{"compound": "orthorhombic W₃MoO₁₂", "space_group": "Pmm2", "system": "-1.6% biaxial strain in the (001) plane", "method": "WC", "elastic strain energy [meV/atom]": 9.761, "average in-plane stress (tensile positive) [GPa]": -7.021}
{"compound": "orthorhombic Sn₂SiGeO₈", "space_group": "Immm", "system": "-2.25% biaxial strain in the (001) plane", "method": "rigid-ion Morse (force field)", "mean atomic volume [Å^3/atom]": 10}
{"compound": "monoclinic Mo₄SSe₇", "space_group": "Pm", "system": "+1.2% uniaxial strain along [100]", "method": "PBE+D3(BJ)", "longest Se–neighbour distance in the first coordination sphere [Å]": 2.542, "mean transverse strain ε_trans [%]": -0.220}
{"compound": "Sb2STe2", "space_group": "R3m", "system": "at 3 GPa", "method": "PBE+D3", "lowest ω_opt(Γ) (< 0 if imaginary) [1/cm]": 58.82}
{"compound": "MoS₂", "system": "freestanding sheet, +0.8% uniaxial strain in its plane, at right angles to a shortest lattice vector", "method": "PET-OMAD-S (machine-learned potential)", "elastic strain energy [meV/atom]": 0.464, "2D uniaxial stress σ (positive in tension) [N/m]": 0.787}
{"compound": "monoclinic Co₂Pt₂GeSi₃", "space_group": "Pm", "method": "DFT-PBEsol", "ΔH_f [eV/atom]": -0.7}
{"compound": "tetragonal CaSrSn₂O₆", "space_group": "P4/mmm", "method": "DFT-PBEsol", "electron band mass [m_0]": 0.21}
{"compound": "orthorhombic SnGeSe₂", "space_group": "Pmc2₁", "method": "rVV10", "calculated VBM–CBM gap [eV]": 0.6}
{"compound": "MnFePtNi9", "space_group": "P4mm", "method": "DFT-PBEsol", "remark": "doubtful: it includes the strain energy of another functional's geometry", "ΔH_f [eV/atom]": -0.1}
{"compound": "orthorhombic BiSbSe₄", "space_group": "Cmmm", "method": "MACE-MPA-0 (machine-learned potential)", "mean atomic volume [Å^3/atom]": 31}
{"compound": "BaPbZr2O6", "space_group": "Pmm2", "system": "+3% biaxial strain in the (010) plane, other dimensions held", "method": "DFT-PBE", "mean nearest-neighbour distance [Å]": 2.192, "shortest bond length from Ba to its first coordination sphere [Å]": 2.889, "longest Ba–neighbour distance in the first coordination sphere [Å]": 3.252}
{"compound": "orthorhombic CdPbSSe", "space_group": "Pmm2", "method": "PET-MAD-S 1.6 (machine-learned potential)", "mean atomic volume [Å^3/atom]": 32}